DFT results

At the HSE06 ΔSCF on r2SCAN+rVV10 geometries level, a surface Hf atom (bonded to 6 O, and to N of the adsorbate; 3.0 Å below the adsorbate-free surface's top heavy atom) beside the adsorbed product of the step O-H* + ZrCp(NMe2)3 → O-Zr(C5H5)(NMe2)2* + HNMe2 on HfO$_2$ (amorphous, 6.7 surface OH per nm²) (adsorbed at a surface density of 0.84 × 10¹⁴ per cm²) (remark: its lab check passed, but had no case like this; one small patch, and a learned potential made the glass; its calibration, in a metal, may not carry over; the product may have lower forms; less sure for a transition metal in a compound) shows a BE(Hf 4f7/2) relative to E$_{vac}$ of the surface prior to adsorption (single-line experimental calibration) of 20.92 eV.